{"formula": "trigonal Ga4SeS3", "sg": "P3m1", "case": "neutral gallium on the selenium site (Ga_{Se}), supercell size: 32 atoms, reference: pure elements", "xc": "PBE+D3(BJ)", "remark": "doubtful", "formation energy [eV]": 3.1}
{"formula": "hexagonal HfWN2", "sg": "P-6m2", "case": "neutral carbon interstitial defect (C_{i}), supercell size: 36 atoms, reference: pure elements", "xc": "BLYP", "remark": "doubtful: it includes the strain energy of another functional's geometry", "formation energy [eV]": 4.5}
{"formula": "monoclinic Zn3Ta2O8", "sg": "C2/c", "case": "neutral tantalum on the zinc site (Ta_{Zn}) (site 1 of 2), supercell size: 26 atoms, reference: pure elements", "xc": "MACE-MPA-0 (machine-learned potential)", "formation energy [eV]": 1.2}
{"formula": "Ti2Ga", "sg": "P63/mmc", "case": "neutral Ti vacancy (11-fold site), 36-atom cell, Ti-rich", "xc": "DFT-LDA", "remark": "doubtful: it includes the strain energy of another functional's geometry", "formation energy [eV]": 2.2}